DFT (r2SCAN) run on amorphous Ga-Zn-O with Ga:Zn = 2:1, Ga atom (with a share of the trapped electrons; neighbours O at 1.87, 1.89 and 1.94 Å; nearest metal Ga at 2.67 Å; 1.43 Å from the defect) at an O vacancy (charge 0; the missing O was bonded to 2 Ga and 1 Zn; nearest metals Ga at 1.4 Å, Ga at 1.7 Å, Zn at 2.1 Å, Ga at 3.5 Å and Ga at 3.8 Å) (remark: not checked against measurements; a learned potential made the glass; with the core hole its sign may differ) finished: Ga 1s binding energy shift in the initial-state approximation, relative to the Ga mean in the pristine film = 0.16 eV, change in the atom's initial-state Ga 1s binding energy on introducing the defect = 0.42 eV
DFT (r2SCAN) run on amorphous In-Ga-Zn oxide (In:Ga:Zn = 2:1:3), Ga atom (bonded to 4 O; 3.98 Å from the defect) at interstitial H (charge +1; as a hydroxyl; nearest metals Zn at 2.5 Å, Zn at 2.5 Å, Zn at 2.6 Å, In at 2.7 Å and In at 3.2 Å) (remark: not checked against measurements; a learned potential made the glass; includes a lasting rearrangement of the glass; without the cell's charged background, about 0.2 eV higher per unit of positive charge; with the core hole its sign may differ) finished: Ga 1s binding energy shift in the initial-state approximation, relative to the Ga mean in the pristine film = 0.32 eV, change in the atom's initial-state Ga 1s binding energy on introducing the defect = 0.03 eV
DFT (r2SCAN) run on non-crystalline InGaZnO₄, Ga atom (neighbours O at 1.88, 1.93, 1.93 and 1.94 Å; H at 1.68 Å; nearest metal Ga at 3.05 Å; 1.68 Å from the defect) at an O vacancy holding one H (charge -1; as H on metal; the missing O was bonded to 1 In, 2 Ga and 1 Zn; nearest metals Zn at 1.9 Å, Ga at 1.9 Å, In at 2.5 Å, Ga at 2.9 Å and Ga at 3.1 Å) (remark: not checked against measurements; a learned potential made the glass; it may ionize in a larger cell; metals trap two of the electrons, and in HSE06 such forms are almost never as stable as charge +1; includes a lasting rearrangement of the glass; without the cell's charged background, about 0.2 eV higher per unit of positive charge; with the core hole its sign may differ) finished: Ga 1s binding energy shift in the initial-state approximation, relative to the Ga mean in the pristine film = 0.22 eV, change in the atom's initial-state Ga 1s binding energy on introducing the defect = 0.04 eV
DFT (r2SCAN) run on amorphous In-Ga-O with In:Ga = 1:2, Ga atom (bonded to 5 O; 3.93 Å from the defect) at interstitial H (charge -1; as a hydroxyl; nearest metals Ga at 2.4 Å, Ga at 2.5 Å, Ga at 2.8 Å, In at 2.9 Å and In at 3.2 Å) (remark: not checked against measurements; a learned potential made the glass; metals trap two of the electrons, and in HSE06 such forms are almost never as stable as charge +1; includes a lasting rearrangement of the glass; without the cell's charged background, about 0.2 eV higher per unit of positive charge; with the core hole its sign may differ) finished: Ga 1s binding energy shift in the initial-state approximation, relative to the Ga mean in the pristine film = -0.28 eV, change in the atom's initial-state Ga 1s binding energy on introducing the defect = 0.17 eV
DFT (r2SCAN) run on amorphous Ga-Zn oxide (Ga:Zn = 5:1), Ga atom (bonded to 4 O; 3.60 Å from the defect) at an O vacancy (charge +2; the missing O was bonded to 3 Ga; nearest metals Ga at 1.9 Å, Ga at 2.8 Å, Ga at 2.9 Å, Ga at 3.1 Å and Ga at 3.6 Å) (remark: not checked against measurements; a learned potential made the glass; includes a lasting rearrangement of the glass; without the cell's charged background, about 0.2 eV higher per unit of positive charge; with the core hole its sign may differ) finished: Ga 1s binding energy shift in the initial-state approximation, relative to the Ga mean in the pristine film = -0.15 eV, change in the atom's initial-state Ga 1s binding energy on introducing the defect = -0.19 eV
DFT (r2SCAN) run on amorphous Ga-Zn oxide (Ga:Zn = 1:5), Ga atom (neighbours O at 1.78, 1.80 and 1.81 Å; nearest metal Zn at 2.87 Å; 1.88 Å from the defect) at an O vacancy (charge +2; the missing O was bonded to 2 Ga and 1 Zn; nearest metals Ga at 1.9 Å, Zn at 2.2 Å, Zn at 3.3 Å, Zn at 3.5 Å and Zn at 3.5 Å) (remark: not checked against measurements; a learned potential made the glass; includes a lasting rearrangement of the glass; without the cell's charged background, about 0.2 eV higher per unit of positive charge; with the core hole its sign may differ) finished: Ga 1s binding energy shift in the initial-state approximation, relative to the Ga mean in the pristine film = 0.85 eV, change in the atom's initial-state Ga 1s binding energy on introducing the defect = 1.08 eV
DFT (r2SCAN) run on amorphous In-Ga-Zn oxide (In:Ga:Zn = 1:4:1), Ga atom (bonded to 4 O; 2.47 Å from the defect) at interstitial H (charge -1; as a hydroxyl; nearest metals Ga at 2.5 Å, Ga at 2.7 Å, In at 2.7 Å, In at 2.7 Å and Zn at 2.8 Å) (remark: not checked against measurements; a learned potential made the glass; metals trap two of the electrons, and in HSE06 such forms are almost never as stable as charge +1; includes a lasting rearrangement of the glass; without the cell's charged background, about 0.2 eV higher per unit of positive charge; with the core hole its sign may differ) finished: Ga 1s binding energy shift in the initial-state approximation, relative to the Ga mean in the pristine film = -0.16 eV, change in the atom's initial-state Ga 1s binding energy on introducing the defect = -0.05 eV
DFT (r2SCAN) run on amorphous Ga-Zn-O with Ga:Zn = 1:1, Ga atom (bonded to 5 O; 3.33 Å from the defect) at an O vacancy with one H 2.5 Å away (charge -1; as H on metal; the missing O was bonded to 1 Ga and 2 Zn; the metals nearest to the vacant site are Ga at 1.6 Å, Zn at 1.7 Å, Zn at 2.2 Å, Ga at 2.9 Å and Ga at 3.3 Å) (remark: not checked against measurements; a learned potential made the glass; metals trap two of the electrons; without the cell's charged background, about 0.2 eV higher per unit of positive charge; with the core hole its sign may differ) finished: Ga 1s binding energy shift in the initial-state approximation, relative to the Ga mean in the pristine film = -0.13 eV, change in the atom's initial-state Ga 1s binding energy on introducing the defect = 0.01 eV